First-principles data

According to r2SCAN ΔSCF on r2SCAN+rVV10 geometries, a surface Al atom (bonded to 6 Ru and 2 Al, and to Mo of the adsorbate; 0.3 Å below the adsorbate-free surface's top heavy atom) beside intact adsorbed MoCl5 on RuAl(110) (clean surface) (coverage = 1.00/nm2) (remark: its lab check passed, but had no case like this; at best metastable, as a reacted form is lower) has a XPS chemical shift of Al 2p3/2 from the substrate component of -0.20 eV, an Al 2p3/2 XPS shift due to initial-state effects, measured from the substrate's own peak of -0.07 eV and an Al 2p3/2 XPS shift due to final-state effects, measured from the substrate's own peak of -0.13 eV.
According to HSE06 on r2SCAN geometries, an H atom (neighbours Ga at 1.68 Å (which has 4 O), Ga at 1.70 Å (4 O); nearest O at 2.47 and 2.52 Å) at an O vacancy holding one H (charge 0; as H on metal; the missing O was bonded to 1 In and 2 Ga; nearest metals Ga at 1.6 Å, Ga at 1.7 Å, In at 2.9 Å, Ga at 3.1 Å and Ga at 3.2 Å) in a-In-Ga-O (cation ratio In:Ga = 1:2) (remark: a learned potential made the glass; this form is never the stable one in HSE06) has a s-like net spin within the atom's PAW radius of 0.002 electrons.
According to scalar-relativistic r2SCAN, a pair of neutral Ni and Zr atoms in vacuum (lowest electronic state identified) has an E_HOMO at R = 0.6 Å of -3.18 eV, an E_HOMO at R = 0.7 Å of -3.76 eV, an E_HOMO at R = 0.8 Å of -3.75 eV, an E_HOMO at R = 0.9 Å of -3.87 eV, an E_HOMO at R = 1 Å of -3.98 eV and an E_HOMO at R = 1.1 Å of -4.02 eV.
According to r2SCAN on HSE06 geometries, Zn on Ga's site in InGaZnO4 (P2/m) (Ga and Zn ordered in rows, charge +1, spin 1, about Cs symmetry, nucleus: In with 6 O at 2.14 to 2.24 Å, 3.28 Å from the atom with the most spin, mean of 2 alike) (remark: a mean over unlike nuclei or directions; the isotropic part lacks core polarization) has an isotropic part of the ¹¹⁵In hyperfine interaction of -43.9 MHz and a b(¹¹⁵In) (A∥ = a + 2b) of 0.30 MHz.
At the r2SCAN+rVV10 level, HNEtMe adsorbed on Si(100)-(2×1), with one OH and one H on each dimer, and every OH on the same side of the row (intact molecule, surface coverage 0.85 nm^-2) (remark: not checked against measurements) shows an adsorption energy (negative if bound) of -0.91 eV.
At the HSE06 ΔSCF on r2SCAN+rVV10 geometries level, a C atom (bonded to 3 H and C) of intact adsorbed butanal on dried amorphous SiO2, with strained, exposed Si and 1.4 free OH per nm² (coverage 0.69 per nm²) (remark: not checked against measurements; one small patch, and a learned potential made the glass; the surface is metastable, as it has a lower form; at best metastable, as a reacted form is lower) shows a core-level C 1s binding-energy shift (relative to C bonded to 3 H and C in gaseous butanal) of 0.38 eV.
According to HSE06 hybrid DFT, Mo on Hf's site in monoclinic HfO2 (P21/c) (charge -2, spin 1, about C1 symmetry, nucleus: O with 3 Hf at 2.07 to 2.12 Å, 2.65 Å from the atom with the most spin) (remark: this charge is never the stable one) has a PAW-sphere p spin population of the atom of 0.027 electrons.
At the rev-vdW-DF2 level, the reaction Mo(CH2CHCH2)Cp(CO)2* → MoCp(CO)2* + CH2CHCH2* on Mo(110) precovered with 1.1 (Cp) per nm² (cell cross-section 1.75 nm^2) (remark: this method missed its lab check on clean surfaces' barriers; the saddle has no imaginary mode on a rigid slab) shows an ETS − E(gas-phase reactant) of -5.04 eV.
According to r2SCAN+rVV10//rev-vdW-DF2, the elementary step SiF3* → SiF2* + F* at the Co/Si-terminated (100) surface of CoSi (remark: not checked against measurements; the slab's lower magnetic state isn't used) has an energy of reaction with all species adsorbed separately of 0.57 eV.
At the ωB97M-V//r2SCAN+rVV10 level, the reaction C2H2(g) → C2H2* (addition to dangling bonds; one C atom bonds to each site) at two neighbouring atoms of a step's edge (bare C and bare C) on otherwise hydrogen-terminated 4H-SiC(0001) surface with steps one bilayer high (periodic surface cell, 2.62 nm²) (remark: not checked against measurements) shows a ΔE_ads before reaction (negative if bound) of -0.25 eV and a reaction energy with the separated reactants as the zero of energy, to the product of -4.33 eV.
According to r2SCAN meta-GGA, the point defect Sn_Ga in 3C-gallium(III) phosphide (remark: this charge state isn't settled) has a nearest-neighbour Sn–P distance, charge state 0 of 2.52 Å and a tin displacement from the lattice site in the 0 charge state of 0.21 Å.
At the RPBE//rev-vdW-DF2 level, atomic B adsorbed on Co(0001) (remark: the same calculation in rev-vdW-DF2 missed its lab check) shows a formation energy referenced to gas-phase BH3 and H2 of -0.04 eV.
At the r2SCAN+rVV10 level, acetone adsorbed on bare C54-TiSi2(001) (intact molecule, surface coverage 0.64 nm^-2) (remark: not checked against measurements; the thin slab distorts; the surface is metastable, as it has a lower form) shows an adsorption energy (negative if bound) of -2.20 eV.
According to a collision-limit estimate on ωB97M(2)//PBE0-D3(BJ) with Lindemann falloff, the gas-phase reaction Ti(CH3CH(CH3)O)4 → Ti(CH3CH(CH3)O)3(CH3CHO) + CH3 (remark: not checked against measurements) has a log10(k_max / s⁻¹) at 300 °C in 100 Pa N2, with k_max an upper bound on the rate constant of -12.4.
At the ωB97M-V/SMD//B3LYP-D4 level, the seventh intermediate in the aqueous cleavage of the Si-N bond of Si(NH2)2(OH)-NHSiH3 (a cluster model of silicon nitride) by water (helped by H2PO4⁻) (3 further explicit waters, etchant at 1 mol/L, associative path; at this point: adduct) shows a Wiberg bond order (WBO) of the silicon–nitrogen bond to the leaving group of 0.44, a central Si atomic charge (IAO) of 1.77 e and a leaving N atom charge (IAO) of -0.95 e.
At the r2SCAN meta-GGA level, an O vacancy near the interface of HfO2/SiO2 on Si0.75Ge0.25(001) strained to Si (0.3 Å into the Si0.75Ge0.25 from interface 1, the upper (001) face of Si0.75Ge0.25 against SiO2, total charge 0, reaction: Si-Si + H2O → Si-OH + H-Si) (remark: one path at one site in one model; only H's modes are counted; not checked against measurements) shows a zero-point energy correction to the forward activation energy, with hydrogen of -0.171 eV, a zero-point energy correction to the forward activation energy, with deuterium of -0.121 eV, a ZPVE correction to the reverse reaction barrier with H of -0.064 eV, a zero-point energy correction to the reverse barrier for deuterium of -0.045 eV, a change in reaction energy due to zero-point energy, for hydrogen of -0.106 eV and a change in reaction energy due to zero-point energy, deuterated of -0.075 eV.
At the rev-vdW-DF2//r2SCAN+rVV10 level, the reaction SiH3* → SiH2* + H* (decomposition of an adsorbed fragment; the group's H moves to a surface Si atom that is three or more bonds from its site, and its Si atom bonds to a surface Ge atom that is two bonds from its site) at the two atoms of one dimer (Si-SiH3 and Si-H) on otherwise clean Si(001)-2×1, with one Ge atom in the nearest like top site that isn't bonded to the site (2.36 nm² cell) (remark: r2SCAN+rVV10 missed its lab check on barriers; a spin crossing wasn't calculated; a structure isn't fully relaxed) shows an energy barrier of 1.03 eV and an activation energy of the reverse reaction of 1.08 eV.
According to ωB97M-V//ωB97X-D3(BJ), the dissociation of gaseous SiCl2BrI⁺ into SiCl2Br and I⁺ (remark: not checked against measurements) has a ΔE of dissociation at 0 K of 3.58 eV.
According to HSE06//r2SCAN+rVV10, initially bare anatase TiO2(101), after adsorbing 1.7 HF per nm² (1.16 nm² cell) has a change in vacuum level on surface modification, aligned to the potential in the slab interior of 0.13 eV.
According to rev-vdW-DF2, the reaction Ru(CH2CHCHCH2)(PhEt)* + O* → Ru(CH2CHCHCH)(PhEt)* + OH* on Ru(10-15) (PhEt: ethylbenzene) (remark: this method puts whole depositions too far uphill) has an energy of reaction with all species adsorbed separately of -1.26 eV.
According to transition-state theory on optB88-vdW//r2SCAN+rVV10, bis(ethylcyclopentadienyl)ruthenium adsorbed on a full inhibitor layer of 1,2,4-triazole (bound by triazole + NH2* → C2H2N3* + NH3; 3.4 per nm²), less one molecule per cell, on amorphous Si3N4 with 4.3 NH2 and 4.3 NH per nm² (1.16 nm² cell, gas at 10 Pa) (remark: not checked against measurements; one patch of a glass that a learned potential made; the slab has a lower form; with estimated vibrations) has a log10 θeq of the intact molecule at 250 °C, neglecting reactions of -2.1.
At the rev-vdW-DF2//r2SCAN+rVV10 level, the removal of one surface atom as Al(g) on initially unpassivated aluminum (111) surface with nitrogen adsorbed to an areal density of 7.3 atoms/nm² (0.83 nm^2 surface supercell) (remark: not checked against measurements; a rebuilt layer, which a real surface needn't reach; an upper bound) shows a removal energy at the easiest site found, with any ligands taken from the surface of 3.38 eV.
According to r2SCAN + harmonic transition-state theory, H migration by the interstitial mechanism in Ta2AlC (P63/mmc) (no tunneling, direction unspecified) (remark: not checked against measurements) has a ratio of the diffusion coefficient of deuterium to that of hydrogen at 100 °C of 0.95, a ratio of the diffusion coefficient of deuterium to that of hydrogen at 400 °C of 0.81 and a ratio of the diffusion coefficient of deuterium to that of hydrogen at 800 °C of 0.75.
At the DFT (PBEsol) level, the [1-11]-oriented step edge on the (110) face of molybdenum disilicide (C11b structure, unreconstructed, one layer high, from the vicinal (3 2 -1) surface with terraces 9.8 Å wide, lowest-energy edge termination in PBEsol at midway chemical potentials, whose least coordinated atom is Si with 5 neighbours, stoichiometric) (remark: the same calculation in r2SCAN+rVV10 missed its lab check) shows an energy to form one repeat length of step edge of 549 meV and a step energy per unit length of 121.6 meV/Å.
According to PBEsol ΔSCF on r2SCAN+rVV10 geometries, a Cl atom (bonded to Al) of intact adsorbed AlCl3 on clean Cu(111) (coverage = 1.14/nm2) (remark: not checked against measurements) has a Cl 2p3/2 core-electron binding energy shift (ΔCEBE) relative to Cl bound to Al in an isolated AlCl3 molecule once the adsorbate-free substrate's work function is added of -3.10 eV.
At the r2SCAN+rVV10 with PBEsol's Born charges and ε∞ level, Be/Ta co-substituted rutile TiO2 (1 Be and 2 Ta per 8 f.u., each replacing one Ti) (most stable arrangement identified, unstressed, Cm (No. 8), ideal rutile frame with a ≤ b, mechanically clamped monodomain at 0 K) (remark: this method missed its lab check; the rutile cell is partly reconstructed; the cell is polar, so this may be a frozen ferroelectric's response; undoped rutile TiO2 comes out much too soft) shows a lowest principal static dielectric constant of 53.1, a second-largest principal static dielectric constant of 54.5 and a largest principal zero-frequency dielectric constant of 103.
According to transition-state theory on rev-vdW-DF2//r2SCAN+rVV10, the reaction Ru(dmbd)(CO)3 → Ru(CO)3* + dmbd* (Ru(dmbd)(CO)3 = tricarbonyl(2,3-dimethylbutadiene)ruthenium) at a full inhibitor layer of pyridine (bound by pyridine → C5H4N* + ½ H2; 4.5 per nm²) on clean (100)-oriented TiN surface (A = 1.78 nm², P = 10 Pa) (remark: not checked against measurements; from a constrained structure, not a true saddle; its electronic state is in doubt; the final products' energy is unknown; with estimated vibrations) has a base-10 logarithm of the per-site net rate in s⁻¹ at 150 °C, assuming no competing reactions of -73.2, a base-10 logarithm of the per-site net rate in s⁻¹ at 250 °C, assuming no competing reactions of -59.9 and a base-10 logarithm of the per-site net rate in s⁻¹ at 350 °C, assuming no competing reactions of -50.8.
At the r2SCAN meta-GGA level, cleavage fracture on (100) planes in STO (No. 221) (cubic perovskite structure, cut between atomic planes 1.95 Å apart, with Sr and O outermost on one side and Ti and O on the other) (remark: in r2SCAN the structure is unstable, or nearly so, even before it's strained) shows an areal density of broken bonds of 32.8 per nm².
At the LAK on r2SCAN geometries level, ZnO (P63mc) with Sn on 2.78% of the Zn sites (1.2×10²¹ cm⁻³) (periodic array of neutral dopants, at the undoped r2SCAN lattice, no spin-orbit coupling) (remark: not checked against measurements; one dopant per cell can't show mixed charge states) shows a free carriers per dopant in the host bands of 0.00.
At the DFT (PBEsol) level, wurtzite-type AlN containing Ge at 18.8% of cation sites and charge-balancing cation vacancies at 6.25% of cation sites (zero stress, one Al36Ge9N48 special quasirandom structure (SQS)) (remark: not checked against measurements) shows an a lattice parameter of 3.124 Å and a cell parameter c of 5.012 Å.
At the r2SCAN+rVV10 level, the reaction Ta-O + NH3 → Ta-NH2 + H-O of one molecule with one Ta-O bond in Ta2O5 with an amorphous structure (single site picked for low TS energy, d(Ta–O) = 2.04 Å, attacked Ta coordination 6 O, leaving O coordination 2 Ta, ∠Ta–O–Ta = 110°, results for the product) (remark: a learned potential made the glass; other bonds change too; the attacked bond doesn't fully break) shows a r(Ta_attacked–O_leaving) of 2.16 Å, a distance from the molecule-derived N to the attacked Ta site of 2.45 Å, a N(molecule)–H(transferred) distance of 2.99 Å and a distance between the leaving O and the transferred H of 0.97 Å.
At the r2SCAN with HSE06 band edges + a polaron self-interaction correction level, the point defect Er_Zr in HZO (No. 2) (atomically ordered alloy) (remark: a charge may not be stable; this method missed its lab check on levels) shows an E_ZPL (electron capture, initial charge 0) of 4.58 eV, a relaxation energy E_rel (electron capture, initial charge 0) of 1.04 eV, an average phonon energy ⟨ħω⟩ for electron trapping at a defect of charge 0 of 49 meV, a lower-bound Huang-Rhys factor for capture of an electron by the defect with charge 0 of 21.4, a classical NMP barrier (e⁻ capture, initial charge state 0) of 3.03 eV and a FWHM at 300 K of the luminescence from electron capture by a centre of charge 0 of 0.62 eV.